Simulation summary

compound; space group; system; method; remark; result
Zr₃AlCN; P-3m1; -; MS-B86bl; -; mean density of states in a window of roughly ±0.4 eV centred on E_F 0.371 states/eV per atom
Hf₃Ru₄Al; Pmmm; -; r2SCAN+SOC; -; mean density of states in a window of roughly ±0.4 eV centred on E_F 0.340 states/eV per atom
BaHg₂; Imma; Ga incorporated on the Hg sublattice (Ga_{Hg}), 1/16 substitution; GGA-PBEsol; -; mean density of states in a window of roughly ±0.4 eV centred on E_F 0.687 states/eV per atom
BaSr₃Zn₂; P4mm; K incorporated on the Sr sublattice (K_{Sr}) (13-fold site), 1/12 substitution; HSEsol; -; mean density of states in a window of roughly ±0.4 eV centred on E_F 0.790 states/eV per atom
NbPd₉Al₂; P4/mmm; neutral missing Nb atom (V_{Nb}), 48-atom simulation cell; GGA-PBEsol; doubtful: the cells may differ in a second way, such as a distortion that only some of them made, so their differences needn't come from the stated change; mean density of states in a window of roughly ±0.4 eV centred on E_F 0.577 states/eV per atom
CsCl-type nickel monoaluminide; -; In incorporated on the Ni sublattice (In_{Ni}), 1/16 substitution; optB86b-vdW; -; mean density of states in a window of roughly ±0.4 eV centred on E_F 0.380 states/eV per atom
VMo₂; Cmcm; -; GGA-PBEsol; -; mean density of states in a window of roughly ±0.4 eV centred on E_F 0.589 states/eV per atom
MgHf₂In₃; Cmmm; Li incorporated on the Mg sublattice (Li_{Mg}), 1/6 substitution; rev-vdW-DF2; -; mean density of states in a window of roughly ±0.4 eV centred on E_F 0.377 states/eV per atom
SrPtNiGa2; Cmme; Cu substituting for Ni, 1 in 6; r2SCAN+SOC; -; mean density of states in a window of roughly ±0.4 eV centred on E_F 0.489 states/eV per atom
MgIrP; Pnma; -; MGGAC; -; mean density of states in a window of roughly ±0.4 eV centred on E_F 0.307 states/eV per atom
FeNb2S6; -; neutral S vacancy (site 1 of 3) in a sheet, 27-atom cell; r²SCAN; -; "mean density of states in a window of roughly ±0.4 eV centred on E_F 0.271 states/eV per atom; spin polarization ratio near the Fermi energy -19.11 %; total spin magnetic moment of the cell 7.994 μ_B; highest spin moment of any atom 3.173 μ_B"
Sr₄RhAu; P4/mmm; -; BLYP; -; mean density of states in a window of roughly ±0.4 eV centred on E_F 0.456 states/eV per atom
Pd5Ag; P4/mmm; neutral O interstitial, 54-atom cell; HSE03; -; mean density of states in a window of roughly ±0.4 eV centred on E_F 1.026 states/eV per atom
In₆GaBi; P4/mmm; neutral native Ga interstitial (Gaᵢ), 32-atom simulation cell; GGA-PBEsol; -; mean density of states in a window of roughly ±0.4 eV centred on E_F 0.454 states/eV per atom
NbPd9Ag2; P4/mmm; Au substituting for Pd (site 1 of 4), 1 in 18; HSE; -; mean density of states in a window of roughly ±0.4 eV centred on E_F 0.472 states/eV per atom
Sr₂Pd₅Au₅; Pmmm; Na incorporated on the Sr sublattice (Na_{Sr}) (next to 6 Au and 12 Pd), 1/4 substitution; r2SCAN+SOC; -; mean density of states in a window of roughly ±0.4 eV centred on E_F 0.486 states/eV per atom